{"compound": "Rb3AsSe4", "space_group": "Pnma", "system": "at 300 K", "method": "r2SCAN+rVV10", "50% thermal conductivity accumulation frequency at 100 nm grain size [cm^-1]": 21, "90% thermal conductivity accumulation frequency at 100 nm grain size [cm^-1]": 66}
{"compound": "As4 In2 Sn1 Zn1", "space_group": "I-42m", "system": "at 600 K", "method": "r2SCAN+rVV10", "50% thermal conductivity accumulation frequency at 100 nm grain size [cm^-1]": 47, "90% thermal conductivity accumulation frequency at 100 nm grain size [cm^-1]": 113}
{"compound": "rutile NiF2", "space_group": "P42/mnm", "system": "at 300 K", "method": "r2SCAN+U", "50% thermal conductivity accumulation frequency at 100 nm grain size [cm^-1]": 126, "90% thermal conductivity accumulation frequency at 100 nm grain size [cm^-1]": 237}
{"compound": "Au1 Bi2 Gd1 O6", "space_group": "P2/m", "system": "at 300 K", "method": "r2SCAN", "50% thermal conductivity accumulation frequency at 100 nm grain size [cm^-1]": 57, "90% thermal conductivity accumulation frequency at 100 nm grain size [cm^-1]": 256}
{"compound": "B1 Be1 Li1 O3", "space_group": "P-1", "system": "at 300 K", "method": "r2SCAN", "50% thermal conductivity accumulation frequency at 100 nm grain size [cm^-1]": 141, "90% thermal conductivity accumulation frequency at 100 nm grain size [cm^-1]": 330}
{"compound": "Ba1 In1 P1", "space_group": "Pnma", "system": "at 300 K", "method": "r2SCAN+rVV10", "50% thermal conductivity accumulation frequency at 100 nm grain size [cm^-1]": 47, "90% thermal conductivity accumulation frequency at 100 nm grain size [cm^-1]": 107}
{"compound": "dicalcium diborate", "space_group": "P21/c", "system": "at 300 K", "method": "r2SCAN", "50% thermal conductivity accumulation frequency at 100 nm grain size [cm^-1]": 84, "90% thermal conductivity accumulation frequency at 100 nm grain size [cm^-1]": 209}
{"compound": "BeSnN2", "space_group": "Pna21", "system": "at 600 K", "method": "r2SCAN", "50% thermal conductivity accumulation frequency at 100 nm grain size [cm^-1]": 98, "90% thermal conductivity accumulation frequency at 100 nm grain size [cm^-1]": 385}
{"compound": "Nb4N5", "space_group": "I4/m", "system": "at 600 K", "method": "r2SCAN", "50% thermal conductivity accumulation frequency at 100 nm grain size [cm^-1]": 122, "90% thermal conductivity accumulation frequency at 100 nm grain size [cm^-1]": 245}
{"compound": "molybdenum sulfoselenide", "space_group": "P-3m1", "system": "at 300 K", "method": "r2SCAN+rVV10", "50% thermal conductivity accumulation frequency at 100 nm grain size [cm^-1]": 100, "90% thermal conductivity accumulation frequency at 100 nm grain size [cm^-1]": 158}
{"compound": "scottyite (BaCu2Si2O7)", "system": "at 300 K", "method": "r2SCAN", "50% thermal conductivity accumulation frequency at 100 nm grain size [cm^-1]": 70, "90% thermal conductivity accumulation frequency at 100 nm grain size [cm^-1]": 283}
{"compound": "LaWN3", "space_group": "R3c", "system": "at 600 K", "method": "r2SCAN", "50% thermal conductivity accumulation frequency at 100 nm grain size [cm^-1]": 106, "90% thermal conductivity accumulation frequency at 100 nm grain size [cm^-1]": 400}
{"compound": "BZBP", "space_group": "Pmn21", "system": "at 300 K", "method": "r2SCAN", "50% thermal conductivity accumulation frequency at 100 nm grain size [cm^-1]": 56, "90% thermal conductivity accumulation frequency at 100 nm grain size [cm^-1]": 479}
{"compound": "Na5 Np1 O6", "space_group": "C2/m", "system": "at 300 K", "method": "r2SCAN", "50% thermal conductivity accumulation frequency at 100 nm grain size [cm^-1]": 85, "90% thermal conductivity accumulation frequency at 100 nm grain size [cm^-1]": 497}
{"compound": "BeAl2O4", "space_group": "Pnma", "system": "at 600 K", "method": "r2SCAN", "50% thermal conductivity accumulation frequency at 100 nm grain size [cm^-1]": 196, "90% thermal conductivity accumulation frequency at 100 nm grain size [cm^-1]": 461}
{"compound": "Bi2 Sr2 Te5", "space_group": "P-3m1", "system": "at 600 K", "method": "r2SCAN+rVV10", "50% thermal conductivity accumulation frequency at 100 nm grain size [cm^-1]": 36, "90% thermal conductivity accumulation frequency at 100 nm grain size [cm^-1]": 89}
{"compound": "Ag1 Al1 O4 Zn2", "space_group": "I-42m", "system": "at 600 K", "method": "r2SCAN", "50% thermal conductivity accumulation frequency at 100 nm grain size [cm^-1]": 95, "90% thermal conductivity accumulation frequency at 100 nm grain size [cm^-1]": 196}
{"compound": "F1 Sb3 Sr5", "space_group": "I4/mcm", "system": "at 300 K", "method": "r2SCAN+rVV10", "50% thermal conductivity accumulation frequency at 100 nm grain size [cm^-1]": 48, "90% thermal conductivity accumulation frequency at 100 nm grain size [cm^-1]": 119}
{"compound": "Mg7SiN6", "space_group": "Ibam", "system": "at 600 K", "method": "r2SCAN", "50% thermal conductivity accumulation frequency at 100 nm grain size [cm^-1]": 101, "90% thermal conductivity accumulation frequency at 100 nm grain size [cm^-1]": 327}
{"compound": "Cu1 P2 Y1 Zn1", "space_group": "P3m1", "system": "at 600 K", "method": "r2SCAN", "50% thermal conductivity accumulation frequency at 100 nm grain size [cm^-1]": 68, "90% thermal conductivity accumulation frequency at 100 nm grain size [cm^-1]": 151}
{"compound": "Al3 Fe2 O12 Y3", "space_group": "Ia-3d", "system": "at 600 K", "method": "r2SCAN+U", "50% thermal conductivity accumulation frequency at 100 nm grain size [cm^-1]": 66, "90% thermal conductivity accumulation frequency at 100 nm grain size [cm^-1]": 229}
{"compound": "Ag1 Al1 Se4 Sn1", "space_group": "I-4", "system": "at 300 K", "method": "r2SCAN+rVV10", "50% thermal conductivity accumulation frequency at 100 nm grain size [cm^-1]": 32, "90% thermal conductivity accumulation frequency at 100 nm grain size [cm^-1]": 69}
{"compound": "BiI3-type iron(III) chloride", "system": "at 300 K", "method": "r2SCAN+U+rVV10", "50% thermal conductivity accumulation frequency at 100 nm grain size [cm^-1]": 56, "90% thermal conductivity accumulation frequency at 100 nm grain size [cm^-1]": 144}
{"compound": "Mo1 O6 Sb1 Sr1", "space_group": "P-31c", "system": "at 600 K", "method": "r2SCAN+U", "50% thermal conductivity accumulation frequency at 100 nm grain size [cm^-1]": 61, "90% thermal conductivity accumulation frequency at 100 nm grain size [cm^-1]": 253}